{"formula": "KLaTi2O6", "sg": "Imm2", "case": "neutral La vacancy, 40-atom cell, from the pure elements", "xc": "MACE-MPA-0 (machine-learned potential)", "defect formation enthalpy ΔHf [eV]": 11.33}
{"formula": "InGa2AlO6(11-20)", "sg": "R-3, #148", "case": "thickness t = 5.2 Å", "xc": "DFT-r2SCAN", "ionization energy [eV]": 7.37}
{"formula": "TiCoPtAl", "sg": "I-4m2, #119", "case": "Nb substitutional on Ti, 1 out of 8", "xc": "DFT-HSE06", "substitution energy [eV]": 1.50}
{"formula": "InSbS2Se", "sg": "P21/m, #11", "case": "two-dimensional crystal, 1-layer", "xc": "PBEsol+D3", "E_vac − E_CBM [eV]": 3.99}